When Mo4Se3Te5 (Pm) (+3% uniaxial strain along [010], other dimensions held) is calculated with rVV10 (remark: doubtful: the average over energy may be far from the value at the Fermi level itself, and can even change the other way), the density of states within about 0.4 eV of the Fermi level is 0.379 states/eV per atom.

We ran MACE-MPA-0 (machine-learned potential) on Li₂LaIn (Fm3̄m) and found that its bulk modulus is 52 GPa.

When a freestanding sheet of GeSb₂SeTe₃ (uniaxially strained by -0.5% along a shortest lattice vector) is calculated with PBEsol (remark: doubtful: the k-points may have missed a band edge, or a crossing of bands), the ionization potential is 4.97 eV.

When Pb₃C₂Ge (Imm2) is calculated with r2SCAN+rVV10, the density of states within about 0.2 eV of the Fermi level is 0.154 states/eV per atom.

We ran LDA on CuZr (Pm3̄m) (+1.5% (111) biaxial strain) and found that its theoretical band gap is 0.00 eV.

We ran WC on MnFe2Co (Pmmm) (-2.25% uniaxial strain along [100], other dimensions held) and found that its density of states within about 0.2 eV of the Fermi level is 0.916 states/eV per atom, its mean Fermi velocity is 2.674 10⁵ m/s, its spin polarisation near the Fermi level is 55.89 % and its largest spin moment on one atom is 2.489 μB.

When ordered PbS₀.₈Se₀.₂ (C2/m) (ε_biax = +3% in the (001) plane, all other strains zero) is calculated with r2SCAN, the energy relative to the unstrained cell is 19.20 meV/atom and the mean in-plane stress, positive in tension is 3.550 GPa.

We ran PBE on ordered Mg₀.₅Cd₀.₅Te (P3m1) and found that its volume is 35.4 Å³/atom.